First-principles data

Task: estimate the PET-OMat-S (machine-learned potential) result for Zn3Ag (Cmmm).
Answer: lowest optical phonon at the zone centre (negative if imaginary) 47.34 cm⁻¹

Task: estimate the GGA-PBEsol result for PtCo2Nb (Fm-3m).
Answer: volume 13.0 Å³ per atom

Q: What does r²SCAN give for ZnAg2 (I4/mmm) (biaxially strained by +2.4% in the (100) plane, cell otherwise fixed)?
A: The lowest optical phonon at the zone centre (negative if imaginary) is 74.49 cm⁻¹.

Q: What does HSE06+BSE give for Sr4SiGeO8 (F222)?
A: The refractive index at 589 nm with excitons is 1.832.

Task: estimate the HSE result for PdYBa2O6 (Fm-3m) (remark: doubtful: it includes the strain energy of another functional's geometry).
Answer: energy of formation -2.10 eV per atom

Q: What does GGA-PBEsol give for ZnPtTi (P4/nmm)?
A: The calculated band gap is 0.00 eV.

Q: What does DFT-LDA give for PbSi4C (Imm2) (-2.4% uniaxial strain along [010])?
A: The volume is 18.5 Å³ per atom.

Task: estimate the HISS result for IrPd (R-3m).
Answer: calculated band gap 0.00 eV

Task: estimate the HSE06+BSE result for Pb2RaBaF8 (P4/mmm).
Answer: refractive index at 589 nm with excitons 1.845

Task: estimate the r²SCAN result for Y2Ni2Sn (Immm).
Answer: density of states within about 0.2 eV of the Fermi level 0.669 states/eV per atom, Drude plasma energy (mean over directions) 3.638 eV and resistivity times mean free path, ρλ (mean over directions) 15.83 10⁻¹⁶ Ω m²

Task: estimate the GGA-PBEsol result for ordered ZnS0.5Se0.5 (C2).
Answer: volume 20.7 Å³ per atom

Q: What does PET-OMAD-S (machine-learned potential) give for Au5Ta (C2/m)?
A: The volume is 17.1 Å³ per atom.

Task: estimate the PET-OMat-S (machine-learned potential) result for GaBa (R-3m) (under uniaxial strain of +3% in the [11-20] direction) (remark: without LO-TO splitting).
Answer: top optical phonon 189 cm⁻¹

Task: estimate the HSE06+D3(BJ) result for WTiS2Te2 (P3m1) (remark: without LO-TO splitting).
Answer: top optical phonon 427 cm⁻¹

Q: What does r²SCAN+rVV10 give for Ni3CoMn (Cm)?
A: The density of states within about 0.4 eV of the Fermi level is 0.934 states/eV per atom, the spin polarisation near the Fermi level is -64.36 % and the largest spin moment on one atom is 3.498 μB.

Task: estimate the MACE-MPA-0 (machine-learned potential) result for hexagonal ZnTe (P6_3mc) (biaxially strained by +3% in the (11-20) plane, cell otherwise fixed).
Answer: lowest optical phonon at the zone centre (negative if imaginary) 46.16 cm⁻¹